Within rev-vdW-DF2, a bilayer of WSSe (S-W-Se from the bottom) on WSe2 sliding from AbA BcB to AbA CaC stacking (stacking order: bottom → top, anions: uppercase, in-plane lattices: strained to match) (remark: not checked against measurements; sensitive to the choice of valence shells) is found to have an interlayer binding energy (in AbA BcB stacking) of 22.84 meV/Å², a sliding barrier (out of AbA BcB stacking) of 20.57 meV per unit cell, a sliding barrier per area (out of AbA BcB stacking) of 2.229 meV/Å², a sliding barrier Eb from the AbA CaC state of 13.02 meV per unit cell and a peak interlayer shear stress (out of AbA BcB stacking) of 569 MPa.
Within ωB97M-V/SMD//B3LYP-D4, the formation of Si(OH)4 and Y(OH)3(H2O) from H2O and Y(OH)2(OSi(OH)3)(H2O) in aqueous solution (undissociated species, c = 1 mol/L, pure H2O as implicit solvent only) (remark: checked against only a few measurements) is found to have a free energy of reaction ΔGr (T = 25 °C) of 25.5 kJ/mol and an Eel(products) − Eel(reactants) of 57.0 kJ/mol.